First-principles data

- Si(110) surface with all other sites capped by H, gain peak (mostly the umbrella of CH3 bonded to Si) in the infrared difference spectrum (after less before, reacting groups only, field normal to the surface, 20 cm-1 line width) of the step Ga(CH3)3(g) → Ga(CH3)2* + CH3* (at two bonded surface atoms (bare Si and bare Si)), simulation cell of 1.3 nm²: r²SCAN+rVV10 (remark: not checked against measurements; the product may have lower forms) IR band strength gained per cell, quoted for a single line with the same peak height 4.9 km/mol
- the reaction Mo((CH3)3CN)2(N(CH3)2)2* → Mo((CH3)3CN)2(N(CH3)2)* + N(CH3)2* on Si-terminated tetragonal MoSi2(112) precovered with 1.8 (CH3)3CN per nm², 1.65 nm² cell: harmonic transition-state theory on rev-vdW-DF2 (remark: this method missed its lab check on clean surfaces' barriers; the barrier may be far too high, as the path may not begin at the reactant's lowest pose; the surface itself rearranges; the layer rearranges into a higher form than its reference, and a lower one may exist; may be too fast, as any rise to the separated fragments isn't counted) log10(sr) at 300 °C, with sr the reactive sticking coefficient without blocking by the layer -9.5
- a-In–Ga–Zn–O with cation ratio In:Ga:Zn = 1:2:1, Ga atom (neighbours O at 1.84, 1.86, 1.97 and 2.06 Å; H at 1.66 Å; nearest metal In at 3.20 Å; 1.66 Å from the defect) at an O vacancy with one H 3.9 Å away (charge -1; as H on metal; the missing O was bonded to 1 In, 2 Ga and 1 Zn; the metals nearest to the vacant site are Ga at 1.8 Å, In at 2.0 Å, In at 2.2 Å, Zn at 2.5 Å and In at 3.2 Å): HSE06 ΔSCF on r²SCAN geometries (remark: not checked against measurements; a learned potential made the glass; the structure isn't a minimum in HSE06; metals trap two of the electrons, and in HSE06 such forms are almost never as stable as charge +1; without the cell's charged background, about 0.2 eV higher per unit of positive charge) Ga 2p chemical shift in binding energy, referenced to the average of all Ga sites in the defect-free film -0.39 eV
- SiH2Cl2 adsorbed on Ni-terminated δ-Ni2Si(100) (axes b < a < c) precovered with 5.7 Cl per nm², 1.05 nm² cell: rev-vdW-DF2 (remark: the layer rearranges into a higher form than its reference, and a lower one may exist) net charge of the adsorbed species by Bader analysis 0.02 e, adsorption-induced work function change -0.16 eV, harmonic ν_max of the adsorbate 1709 cm⁻¹
- molybdenum in Im3̄m, ordered alloy formed by replacing 1 out of every 16 Mo atoms with As, charge-neutral Mo₁₅As cell with Pm-3m symmetry, uniaxial tensile loading along [100], all other stress components relaxed to zero: RPBE true tensile stress at 15% strain 20.7 GPa
- amorphous SiOCN with 11 at.% H (Si₄₀O₄₀N₁₈C₁₀H₁₄ model), reaction Si-O + H2S → Si-SH + H-O of one molecule with one Si-O bond, mean of representative bonds, n = 3: PBE0-D3(BJ) on r²SCAN+rVV10 geometries (remark: the same calculation in r2SCAN+rVV10 missed its lab check on reaction energies; the glass is a bond-switching model; at some sites the attacked bond doesn't fully break) energy of the product minus that of the free molecule plus the empty glass 1.92 eV
- interstitial F in a stack of monoclinic HfO₂(010) between TiN(001) electrodes with 7.5 extra O per nm², interface 2, 10.8 Å between the defect and the outermost electrode plane, in m-phase HfO₂, 9.4·10¹³ cm⁻²: HSE06 (remark: one site in one model) q at EF of the electrode -1 e, Bader electron transfer from the defect to the electrode -0.37, nearest-neighbour distance of the F atom (F–Hf) 2.140 angstrom, Bader charge of the F atom -0.82 e
- amorphous In-Ga-Zn oxide (In:Ga:Zn = 1:3:6), O atom (neighbours Zn at 1.95 Å (which has 4 O), Zn at 1.97 Å (4 O), In at 2.14 Å (5 O), In at 2.28 Å (4 O); 3.15 Å from the defect) at an O vacancy (charge 0; the missing O was bonded to 3 In and 1 Zn; nearest metals In at 2.0 Å, Zn at 2.4 Å, In at 2.5 Å, In at 2.5 Å and In at 3.0 Å), 1 eV broadening, energy scale calibrated to ZnO's measured peak: r²SCAN with half a core hole (remark: not checked against measurements; a learned potential made the glass; it may ionize in a larger cell) maximum cross-section σ_max of the 1st of 3 O K-edge absorption peaks 0.85 Mb, oxygen K-edge photoabsorption cross section at peak 2 of 3 1.14 Mb, O K-edge XANES peak cross-section (peak 3 of 3) 0.38 Mb
- a-GeSe₂, reaction Ge-Se + HF → Ge-F + H-Se of one molecule with one Ge-Se bond, single typical site: bond length 2.37 Å, Ge under attack with 4 Se neighbors, departing Se with 2 Ge neighbors and a bond angle of 98°: r²SCAN+rVV10 (remark: a learned potential made the glass; the highest of 2 saddles) calculated Γ-point band gap of the cell at the transition state 1.03 eV
- a-In-Zn-O (cation ratio In:Zn = 2:1), In atom (bonded to 5 O; 3.78 Å from the defect) at interstitial H (charge -1; as H on metal; nearest metals Zn at 1.6 Å, Zn at 1.7 Å, In at 2.9 Å, In at 3.3 Å and Zn at 3.6 Å): HSE06 on r²SCAN geometries (remark: such values missed their lab check, which had only other elements; a learned potential made the glass; usually not the lowest form at this charge; includes a lasting rearrangement of the glass) ¹¹⁵In nuclear quadrupole coupling constant (C_Q) 162 MHz
- the gas-phase dissociative electron attachment e⁻ + SePhCl → SeCl⁻ + Ph: r²SCAN-D4//ωB97X-D3(BJ) (remark: not checked against measurements) thermodynamic threshold energy at 0 K 0.58 eV
- a-Ga-Zn-O (cation ratio Ga:Zn = 2:1), O atom (bonded to 3 Ga; 3.51 Å from the defect) at an O vacancy (charge 0; the missing O was bonded to 3 Ga; nearest metals Ga at 1.4 Å, Ga at 2.2 Å, Ga at 2.8 Å, Zn at 3.3 Å and Ga at 3.3 Å): LAK on r²SCAN geometries (remark: such values missed their lab check; a learned potential made the glass) ¹⁷O NMR quadrupolar coupling parameter C_Q 5.73 MHz
- [Sr(C₂HO₄)(H₂O)₆]⁺(aq), dodecahedral, singlet, ligand bound by 2 carboxyl O, protonated at carboxyl O; ligand, in any protonation state: oxalate: B3LYP-D4/C-PCM with no outer waters d_min(Sr–O_carboxyl) 2.570 angstrom, maximum Sr–O(carboxyl) bond distance 2.686 angstrom, d_min(Sr–OH2) 2.602 angstrom, longest Sr–OH2 bond length 2.631 angstrom
- an adlayer of SiCl on Si/Ti-terminated Ti5Si3(0001), 1.44 nm² cell: rev-vdW-DF2 (remark: the program warned about an electronic state) surface work function at 0.7 adsorbates/nm² 4.78 eV, mean Bader charge per adsorbate at 0.7 per nm² -0.94 e, surface work function at 2.1 adsorbates/nm² 4.63 eV, mean Bader charge per adsorbate at 2.1 per nm² -0.73 e, surface work function at 11.1 adsorbates/nm² 5.30 eV, mean Bader charge per adsorbate at 11.1 per nm² -0.26 e
- bare Ge(100), with buckled dimers (p(2×2)), O atom (in C5O5W; bonded to C; 1.7 Å above the adsorbate-free surface's top heavy atom; one of 4 alike) of reacted W(CO)6 (split into C5O5W (on Ge) and CO (on Ge)), coverage 0.78 per nm²: r²SCAN+rVV10 (remark: other products may be lower) r(O-C) 1.15 angstrom
- the reactant complex of the gas-phase ligand exchange NbH3Cp2 + Zn(C2H5)2 → NbH2(C2H5)Cp2 + ZnH(C2H5), singlet: ωB97X-D3(BJ) Nb–H distance (bond broken in the reaction) 1.75 angstrom, Mayer bond order (MBO) of the Nb–H bond cleaved during the reaction 0.73, Zn–C distance (bond broken in the reaction) 2.00 angstrom, Mayer bond order (MBO) of the Zn–C bond cleaved during the reaction 0.94, separation of the niobium and carbon atoms between which the reaction forms a bond 4.23 angstrom, MBO of the Nb–C bond that forms in the reaction 0.00
- V_Si near the Al₂O₃/Si(001) interface, 0.4 Å into the Si from interface 2, the lower (001) face of Si against Al2O3, at a site bonded to 2 O + 2 Si: HSE06 (remark: one site in one model; shallow levels aren't counted; includes a wider rearrangement of the stack) q(EF = E_VBM), Si 0.00 e, stable charge state at the Si CBM -2 e
- a-In–Ga–Zn–O with cation ratio In:Ga:Zn = 2:3:1, O atom (bonded to 1 In, 1 Ga and 1 Zn; 2.54 Å from the defect) at an O vacancy holding one H (charge +1; as H on metal; the missing O was bonded to 2 In and 2 Ga; nearest metals Ga at 1.9 Å, Ga at 2.2 Å, In at 2.4 Å, In at 2.4 Å and Zn at 3.5 Å): r²SCAN (remark: such values missed their lab check; a learned potential made the glass) ¹⁷O NMR quadrupolar coupling parameter C_Q 2.76 MHz, quadrupolar asymmetry 0.73
- 2H-aluminium nitride, O–Sc defect pair (ON–ScAl), charge 0, spin 1/2, about C1 symmetry, nucleus: Sc with 3 N at 2.02 to 2.13 Å and 1 O at 2.14 Å, part of the defect and with the most spin: r²SCAN on HSE06 geometries Voronoi spin population of the atom 0.367 electrons
- zinc-blende GaP in F-43m, interstitial P, charge 0, Cs symmetry, local vibrational mode: the 2nd highest of 3 found about its light atoms: r²SCAN (remark: less sure, as it changed much with one k-point; may lie within the host's longitudinal optical band) mode frequency (harmonic) 414 cm⁻¹
- the reaction Al(N(CH3)2)* → Al* + N(CH3)2* on Al/Rh-terminated RhAl(110) precovered with 15.8 Al per nm², 1.01 nm² cell: optB88-vdW//rev-vdW-DF2 (remark: this method puts whole depositions too far uphill; the surface itself rearranges) reaction energy at infinite separation of the adsorbed species 0.30 eV
- elementary step RhF₆* → RhF₅* + F* on the Cl-precovered (7.6 per nm²) Si-terminated RhSi(011) surface of MnP type, axes b < a < c, A = 1.58 nm²: harmonic transition-state theory on rev-vdW-DF2 (remark: this method missed its lab check on clean surfaces' barriers; the layer rearranges into a higher form than its reference, and a lower one may exist; an adsorbed state may be short-lived; it may split as it lands; may be too fast, as any rise to the separated fragments isn't counted) log10(k1/s⁻¹), forward step, T = 200 °C 10.2, log10(k1/s⁻¹), forward step, T = 300 °C 10.6, log10(k1/s⁻¹), forward step, T = 400 °C 11.0
- unsupported (111) nanosheet comprising 5 cationic layers of c-ZrO₂ (Fm-3m), under +3% in-plane biaxial strain, no adsorbates, symmetry fixed: PBEsol on r²SCAN+rVV10 geometries (remark: not checked against measurements) bulk energy change from the unstrained monoclinic (P21/c) phase to the parent crystal at the slab's strain 204.1 meV per cation
- gas-phase ligand exchange between Ir(CH₃)F₅ and Al(CH₃)₃ to form Ir(CH₃)₂F₄ and Al(CH₃)₂F: r²SCAN-D4//ωB97X-D3(BJ) (remark: not checked against measurements; DFT didn't confirm the whole path; strong spin-orbit coupling is left out) transition-state enthalpy at 298 K relative to the separated reactants, quartet path, step 2 of 2 -240.7 kJ mol⁻¹
- GaAl₇N₈ in Cm, Be-on-Al substitution (BeAl), ordered alloy, Wyckoff position 4b, coordinated by 4 N at an average distance of 1.89 Å: DD-RSH-CAM (remark: this method missed its lab check) (+/0) CTL above the VBM 0.32 eV, donor ionization energy (+/0) 5.66 eV
- HfZrO4 in P21, interstitial Au, an ordered alloy: G₀W₀@r²SCAN + r²SCAN relaxation energies (remark: a lower state may be missing; spin-orbit coupling matters here, and is left out; less sure for a partly filled d or f shell; the carriers may be the host's own; the host's gap may be too narrow; not converged with the cell's size; not checked against measurements) (3+/+) CTL above the VBM 1.50 eV, (+/-) CTL above the VBM 3.36 eV
- amorphous InGaZnO₄ with 6.9 OH/nm², band of the bend of OH bonded to Ga and In (the higher in wavenumber of 2 such; one mode per cell) at the reacting site after the step O-Si(SiCl3)Cl2* + H2O → O-Si(SiCl3)Cl(OH)* + HCl (earlier: Si2Cl6 binds at O-H and loses Cl as HCl; SiCl3 = trichlorosilyl), simulation cell of 1.2 nm²: PBEsol (remark: such values missed their lab check in r2SCAN+rVV10; one small patch, and a learned potential made the glass; another conformer than in r2SCAN+rVV10; the product may have lower forms) harmonic normal-mode frequency 984 cm⁻¹
- hydroxylated α-Al₂O₃(0001) slab carrying 15.3 bridging OH groups per square nanometre, reaction O-AlMeCl* + H2O2 → O-AlCl(OMe)* + H2O (oxidant's insertion; following O-H* + AlMe2Cl → O-AlMeCl* + CH4; the grafted Al is bonded to one O and two OH of the surface), simulation cell of area 1.37 nm²: r²SCAN+rVV10 final length of the Al-O bond formed in the reaction 1.78 angstrom, final length of the C-O bond formed in the reaction 1.41 angstrom
- unsaturated bond on a Ge atom bonded to three other Ge atoms, close to the interface of HfO₂ on Ge(001), 0.7 Å into the Ge from interface 2, the lower (001) face of Ge against HfO2, total charge 0, reaction: Ge-H → bare Ge + H on a nearby anion: r²SCAN (remark: one path at one site in one model; not checked against measurements) barrier for the forward reaction 0.67 eV, backward barrier 1.34 eV, reaction energy (negative = exothermic) -0.66 eV
- Ta-doped InGaZnO₄ (R3m, 6.25% of Zn sites, 7.7×10²⁰ cm⁻³), gallium and zinc occupying different crystal layers, neutral dopant superlattice, r2SCAN cell parameters of the undoped host, site symmetry m (Cs), SOC excluded: TASK on r²SCAN geometries (remark: not checked against measurements) calculated band gap of the pristine host 2.670 eV
- low-cristobalite SiO₂(101) (single-silanol coverage: 4.9 nm⁻²), band of the Si-O stretch of O bonded to Ru and Si (one mode per cell) at the reacting site before the step O-Ru(EtCp)* + N2H4 → O-Ru(NHNH2)* + EtCpH (earlier: Ru(EtCp)(dmpd) binds at O-H and loses dmpd as Hdmpd; dmpd = 2,4-dimethylpentadienyl), simulation cell of 1.6 nm²: rev-vdW-DF2 (remark: such values missed their lab check in r2SCAN+rVV10) harmonic normal-mode frequency 982 cm⁻¹
- a-In–Ga–Zn–O with cation ratio In:Ga:Zn = 4:1:1, In atom (bonded to 5 O; 3.99 Å from the defect) at two interstitial H from a split H2 (charge 0; as one H on metal and a hydroxyl; the metals nearest to either H are In at 1.8 Å, In at 2.6 Å, In at 2.6 Å, In at 2.6 Å and In at 2.7 Å): LAK on r²SCAN geometries (remark: such values missed their lab check, which had only other elements; a learned potential made the glass; the sign means little, as η is near 1) ¹¹⁵In nuclear quadrupole coupling constant (C_Q) -194 MHz